Calculated properties

DFT (PBEsol) run on B diffusion along the Σ5 (210)[001] symmetric tilt grain boundary in fcc Ir (remark: the same calculation in r2SCAN missed its lab check) finished: E_segr vs the solute in its ground-state site in bulk Ir (<0 = bound) = -1.90 eV